compound & symmetry & case & theory & remark & result \\
\hline
Mo(PhEt)2 adsorbed on Mo(110) precovered with 4.6 H per nm² & - & 1.75 nm² cell, PhEt: ethylbenzene & rev-vdW-DF2 & - & net Bader charge of the adsorbate -0.65 e \\
low quartz (silicon(IV) oxide) & - & N$_\text{O}$–Zr$_\text{Si}$ pair, in its lowest form at each charge & DD-r2SCAN & depends on the cell's size; not checked against measurements & relaxation volume ΔV$_{rel}$ of the +1 charge state, Fermi energy at the valence band edge 10.4 Å3; charge-state +1 relaxation volume, Fermi level pinned to the conduction band edge 31.0 Å3; biaxial strain coefficient of the formation energy ((001) plane, tensile strain positive) in charge state +1, Fermi energy at the valence-band maximum -110 meV/%; strain sensitivity of the defect formation energy under [100] uniaxial tensile stress, signed minimum over orientations (q = +1, Fermi level at VBM) -117 meV/%; maximum strain derivative of the defect formation energy over orientations, uniaxial tension along [100], charge state +1, Fermi level at the VBM 55 meV/% \\
N2H4 adsorbed on Ru(10-15) precovered with 2.4 Me-amd per nm² & - & 1.69 nm² cell, Me-amd: N,N'-dimethylacetamidinate & rev-vdW-DF2 & this method missed its lab check on clean surfaces; the clean surface's cell may differ in width & change in adsorption energy relative to the clean surface (positive = weaker binding) 0.59 eV \\
an extra Cl atom in amorphous Ru70Ta30 & - & mean over cells, without zero-point energy & PBEsol on rescaled r2SCAN geometries & not checked against measurements; an unconverged hop may be higher; for H in metallic glasses such barriers are mostly above the measured ones; a learned potential made the glass & E$_a$ for permeation from Cl$_2$(g) per atom 2.58 eV \\
gaseous Ni(CO)3(PMe3) & - & name: tricarbonyl(trimethylphosphine)nickel & G0W0@ωB97X-D3(BJ)//ωB97X-D3(BJ) & not checked against measurements & E$_B$ of occupied level 13 (numbered from the HOMO, degenerate levels grouped) 15.5 eV; E$_B$ of occupied level 14 (numbered from the HOMO, degenerate levels grouped) 15.9 eV; E$_B$ of occupied level 15 (numbered from the HOMO, degenerate levels grouped) 18.2 eV; E$_B$ of occupied level 16 (numbered from the HOMO, degenerate levels grouped) 18.4 eV; E$_B$ of occupied level 17 (numbered from the HOMO, degenerate levels grouped) 18.7 eV; E$_B$ of occupied level 18 (numbered from the HOMO, degenerate levels grouped) 22.9 eV \\
interstitial N atom in the vicinity of the a-Al$_2$O$_3$/a-InGaZn$_4$O$_7$ interface & - & 1.7 Å into the amorphous InGaZn4O7 from interface 1, bonded to 1 Al + 2 O at charge +3, bonded to 1 O + 3 Zn at charge -1, Fermi level at the VBM of amorphous InGaZn4O7, against N2 molecules & HISS & one site in one model; its depth differs with its charge; not checked against measurements & defect formation energy in charge state +1 1.30 eV \\
diamond-cubic germanium & - & As$_\text{Ge}$–V$_\text{Ge}$ pair, at the measured lattice, charge 0, spin 1/2, about Cs symmetry, nucleus: As with 3 Ge at 2.48 Å, part of the defect, 3.62 Å from the atom with the most spin & HSE06 & probably depends on the cell's size; sensitive to the k-mesh & eQV_zz/h at the ⁷⁵As nucleus -73.3 MHz; EFG asymmetry parameter η 0.05; ∫(ρ↑ − ρ↓) dV over the atom's Voronoi cell 0.006 electrons; local p-channel spin population (PAW-sphere projection) -0.001 electrons; d-orbital spin population in the atom's PAW sphere 0.001 electrons \\
wurtzite aluminium nitride & P6$_3$mc & Be$_\text{Al}$–C$_\text{N}$ pair, charge -1, spin 1/2, about C3v symmetry & DD-PBE0 on HSE06 geometries & - & total net spin on aluminum atoms 0.07 electrons; total net spin on beryllium atoms 0.09 electrons; total net spin on carbon atoms 0.65 electrons; total net spin on nitrogen atoms 0.19 electrons \\
Si-terminated hexagonal MoSi$_2$(10$\bar{1}$1) with one Mo atom 1.2 Å below the surface replaced by Pd & - & - & rev-vdW-DF2 & this method missed its lab check on pure metals & E$_{sub}$ (Pd replacing Mo, solid Pd and Mo as references) 0.45 eV; energy of segregation from the corresponding site 4.6 Å deep to this site (negative if favorable) -0.89 eV \\
t-Hf$_{0.5}$Zr$_{0.5}$O$_2$ (100) slab in vacuum (P42/nmc, 8 cation layers) & - & indexed on a 3.6 × 3.6 × 5.2 Å cell, Hf and Zr in alternate planes, with 3 HF taken up on each face per 37 Å² cell & PBEsol on r2SCAN+rVV10 geometries & not checked against measurements; it may have no barrier to the lower form; sensitive to the arrangement of H; only metastable & absolute value of the vacuum-level discontinuity across the film 0.42 eV \\
the reaction RhCl(PF3)2* → RhCl(PF3)* + PF3* on Rh(211) precovered with 7.9 NH per nm² & - & 1.78 nm² cell & r2SCAN+rVV10//rev-vdW-DF2 & the same calculation in rev-vdW-DF2 missed its lab check on clean surfaces' barriers; the saddle has no imaginary mode on a rigid slab; the slab's lower magnetic state isn't used; the top lies below the separated reactants or products & TS energy vs. gas-phase reactant -3.02 eV \\
isolated slab with 6 metal-atom layers built from bulk ferroelectric Pca21 Hf$_{0.5}$Zr$_{0.5}$O$_2$ in the (100) orientation & - & polar axis c, Hf and Zr in alternate planes, 1×2 cell, bare, doped with 1 La for Hf and 1 F for O per 51 Å² cell, dopants in the second cation layer at the face with the lower vacuum level before doping & PBEsol on r2SCAN+rVV10 geometries & the same calculation in r2SCAN+rVV10 missed its lab check & ΔE$_{seg}$ referenced to the film's central layers (negative if exothermic) -0.589 eV per La \\